Computed values

tantalum(III) nitride (P-6m2, #187), Cᵢ, most stable site, C takes a site of N and pushes that atom out, C next to 1 N, host N displaced off the lattice sites by r2SCAN meta-GGA -> Bader charge of C -0.37 e, Bader volume of C 7.1 Å³
periodic (001) heterostructure of rutile-structured TiO₂ and HfO₂, 5 and 1 cation planes in turn, stress-free, space group C2/m, the ideal rutile cell's axes a ≤ b, single domain at 0 K and fixed strain by r²SCAN+rVV10 with PBEsol's Born charges and ε∞ (remark: this method missed its lab check; the rutile cell can't hold a distortion that may lower it; undoped rutile TiO2 comes out much too soft) -> permittivity between fields of ±1 MV/cm (normal to the layers) 251, polarization induced by 1 MV/cm (normal to the layers) 22.09 μC/cm², energy density stored at 1 MV/cm (normal to the layers) 8.53 J/cm³
fifth intermediate in the aqueous cleavage of the Si-N bond of Si(NH2)2F-NH2 (a cluster model of silicon nitride) by water (helped by H3PO4), 3 further explicit waters, etchant at 1 mol/L, associative path; at this point: adduct by B3LYP-D4/C-PCM -> Si-N distance (bond to the leaving group) 1.949 Å
otherwise H-covered Si0.75Ge0.25(001)-2×1, strained to the lattice of Si (−1.0%), reaction Cl* + H* → HCl(g) (recombinative desorption) at the two atoms of one dimer (Si-Cl and Si-H), 2.36 nm² cell by r²SCAN+rVV10 (remark: one random arrangement of the alloy; the saddle may be that of another motion) -> zero-point correction to the activation barrier -0.05 eV
CuCl₂ (001) surface, ligand transfer Cl* + Zn(C2H5)2 → C2H5* + ZnCl(C2H5), which hands C2H5 to a top Cu atom (originally bonded to 4 Cl), 1.67 nm² cell by transition-state theory on r²SCAN+rVV10 (remark: this method missed its lab check on barriers; a barrierless path may exist; a higher saddle may lie on the way; a lower magnetic state may exist; a spin crossing wasn't calculated; its electronic state is in doubt; the products lie above the transition state) -> log10 of the rate constant of crossing the barrier in s⁻¹ (from the adsorbed state, 150 °C) 1.7, log10 of the rate constant of crossing the barrier in s⁻¹ (from the adsorbed state, 250 °C) 3.8, log10 of the rate constant of crossing the barrier in s⁻¹ (from the adsorbed state, 350 °C) 5.2
NH₂⁻ formation from RuF₂(NH₂) by gas-phase DEA with loss of neutral RuF₂ by r²SCAN-D4//ωB97X-D3(BJ) (remark: not checked against measurements; a ground state's spin is unsure) -> thermochemical threshold energy at 0 K 1.63 eV
an N dangling bond (backed by two Si) near the interface of Si3N4 on Si(001), 0.7 Å into the Si from interface 1 by HISS (remark: one site in one model; shallow levels aren't counted) -> stable charge with the Fermi level at the VBM of Si 1 e, stable charge with the Fermi level at the CBM of Si -1 e
gaseous BCl(PH3), name: chloro(phosphine)boron by ωB97M-V//ωB97X-D3(BJ) (remark: a ground state's spin is unsure) -> B 2s share of the orbital emptied by vertical ionization 40 %, P 3p share of the orbital emptied by vertical ionization 21 %, B 2p share of the orbital emptied by vertical ionization 16 %, P 3s share of the orbital emptied by vertical ionization 7 %, Cl 3p share of the orbital emptied by vertical ionization 7 %, H 1s share of the orbital emptied by vertical ionization 5 %
Mo (110), bare, reaction ZnEt2 → ZnEt* + Et* (ZnEt2 = diethylzinc), 1.12 nm² cell, gas at 10 Pa by transition-state theory on r²SCAN+rVV10 (remark: this method missed its lab check on sticking probabilities; the saddle may be that of another motion) -> log10 of the prefactor of the reaction from the adsorbed state in s⁻¹ (250 °C) 12.5, log10 of the rate constant of the reaction from the adsorbed state in s⁻¹ (250 °C) 12.3
aqueous Ge(SiH₃)₃-SiH₃ + HF reaction (Ge–Si cleavage, SiGe cluster model), 3 further explicit waters, etchant at 1 mol/L, direct path with no adduct by r²SCAN-D4/SMD//B3LYP-D4 (remark: this method missed its lab check; ωB97M-V's barriers for Ge and SiGe are far above those from measured etch rates) -> Gibbs energy barrier at 25 °C (largest rise from the reactants or any minimum reached first) 198.5 kJ/mol, log10 of the Eyring rate per bond in s⁻¹ (25 °C, 1 mol/L of etchant) -22.0
ferroelectric lithium metaniobate (R3c, #161), Wᵢ by HSE06 hybrid DFT (remark: a lower state may be missing; spin-orbit coupling matters here, and is left out; less sure for a partly filled d or f shell; a charge may not be stable; the host's gap is unsure; the guest may have taken a host atom's site; this method missed its lab check) -> transition level above valence band (+2/+1) 4.21 eV, transition level below conduction band (+2/+1) 1.02 eV
one H2S molecule on free-standing monolayer h-BN with a triangular nine-atom hole (six B and three N) whose 9 rim atoms each carry one H by RPBE-D3(0) on r²SCAN+rVV10 geometries (remark: r2SCAN+rVV10 missed its lab check on the few such cases measured; partly strain, at r2SCAN+rVV10's lattice constant; only a gas that has settled in a well meets a barrier) -> energy relative to the free gas (at the transition state for passing through) -0.030 eV